{"compound": "Ru₄FeIr₄", "space_group": "I4/mmm, No. 139", "method": "r2SCAN+rVV10", "remark": "doubtful: it includes the strain energy of another functional's geometry", "formation energy per atom [eV/atom]": 0.00}
{"compound": "CaPb", "space_group": "P4/mmm, No. 123", "system": "(110) face, 5.0-Å-thick slab", "method": "PET-OMAD-S (machine-learned potential)", "specific surface energy [J m-2]": 0.41}
{"compound": "Mg₂RuH₄", "space_group": "Cmcm, No. 63", "system": "Na_Mg center, 1 out of 16", "method": "DFT (LDA)", "remark": "doubtful: it includes the strain energy of another functional's geometry", "ΔE_sub [eV]": 1.59}
{"compound": "Cd₆Zn₂S₂AsSe₅", "space_group": "Pm, No. 6", "system": "two solute atoms near each other", "method": "hybrid DFT (HSE06)", "remark": "doubtful: the cells may be in different spin or electronic states, so their differences needn't come from the stated change", "calculated largest energy gap near the Fermi level [eV]": 0.416}
{"compound": "LuCu₂Si₂", "space_group": "I4/mmm, No. 139", "system": "V_Si (q = 0) center, 25-atom cell, μi = μi(pure element)", "method": "r2SCAN-L", "remark": "doubtful: it includes the strain energy of another functional's geometry", "defect formation enthalpy ΔHf [eV]": 1.72}
{"compound": "CaY2As2", "space_group": "P4/mbm", "method": "PET-OMAD-S (machine-learned potential)", "elastic stiffness c44 [GPa]": 46.62, "Poisson's ratio from the Hill-averaged bulk and shear moduli": 0.212, "polycrystalline P-wave velocity [km s⁻¹]": 5.154, "polycrystalline shear wave velocity [km s⁻¹]": 3.115, "ΘD (elastic) [K]": 357.4}
{"compound": "K₃Mn₂O₈", "space_group": "R3̄m, No. 166", "system": "V_O (q = 0) center (2-fold site), 26-atom cell, μi = μi(pure element)", "method": "DFT (LDA)", "remark": "doubtful: it includes the strain energy of another functional's geometry", "defect formation enthalpy ΔHf [eV]": 3.54}
{"compound": "bismuth selenobromide (BiSeBr)", "space_group": "P6₃mc, No. 186", "system": "two-dimensional (2D) nanosheet, 1L", "method": "HSE06+D3", "remark": "doubtful", "CBM depth below vacuum [eV]": 4.80}
{"compound": "MgRuO₄", "space_group": "P2/c, No. 13", "system": "(001) face, 10.1-Å-thick slab", "method": "optB86b-vdW", "near-Fermi-level density of states (DOS, window half-width ≈ 0.2 eV) [states/eV per atom]": 0.709}
{"compound": "AgLiCdSiS4", "space_group": "I-4", "method": "DFT-PBEsol", "photon energy at which the absorption coefficient reaches 10 μm⁻¹ [eV]": 3.023, "reflectivity at 589 nm [%]": 22.16, "index of refraction at 589 nm": 2.777, "k (589 nm)": 0.061, "index of refraction at 193 nm": 2.370, "k (193 nm)": 1.646}
{"compound": "strontium scandate (SrSc₂O₄)", "space_group": "Cmcm, No. 63", "method": "B3LYP", "calculated largest energy gap near the Fermi level [eV]": 4.803, "calculated HOMO-LUMO energy gap ΔEHL [eV]": 4.803}
{"compound": "Zr₄PtCu", "space_group": "P4/mmm, No. 123", "system": "(110) face, 9.3-Å-thick slab", "method": "hybrid DFT (HSE06)", "work function Φ [eV]": 3.70}